MACE-MPA-0 (machine-learned potential) predicts that Ni2PI in #166 (remark: doubtful: it relaxed to a cell whose proportions differ from the given one's by over 8%) has an elastic constant C11 of 113.6 GPa, an elastic constant C12 of 66.89 GPa, an elastic constant C13 of 31.47 GPa, an elastic constant C33 of 41.01 GPa and an elastic constant C44 of -10.68 GPa.
CHGNet 0.3.0 (machine-learned potential) predicts that Pb2HfSnO6 in #25 (+2.4% (001) biaxial strain) has a volume of 14.8 Å³ per atom.